FeSc$_{2}$CaO$_{6}$ in R-3, #148 | MACE-MPA-0 (machine-learned potential) | isotropic shear modulus μ (Hill approximation): 47.62 GPa | isotropic Young's modulus in the Voigt–Reuss–Hill (VRH) scheme: 118.2 GPa | elastic constant C$_{11}$: 218.4 GPa | elastic constant C$_{12}$: 77.14 GPa | elastic constant C$_{13}$: 9.41 GPa | elastic constant C$_{33}$: 115.2 GPa
ordered Mg$_{0.5}$Cd$_{0.25}$Zn$_{0.25}$O in P4mm, #99 | SevenNet-l3i5 (machine-learned potential) | isotropic shear modulus μ (Hill approximation): 46.70 GPa | isotropic Young's modulus in the Voigt–Reuss–Hill (VRH) scheme: 125.0 GPa | elastic constant C$_{11}$: 256.3 GPa | elastic constant C$_{12}$: 90.38 GPa | elastic constant C$_{13}$: 116.6 GPa | elastic constant C$_{33}$: 116.4 GPa